First-principles data

* cubic boron nitride (BN) (F-43m), manganese atom occupying a boron lattice site, charge +1, spin 1/2, about D2d symmetry, nucleus: B with 4 N at 1.56 Å, 5.12 Å from the atom with the most spin, mean of 4 alike: r2SCAN on HSE06 geometries quadrupole coupling eQVzz/h of ¹¹B -0.09 MHz, net spin on the atom (in its Voronoi cell) 0.001 electrons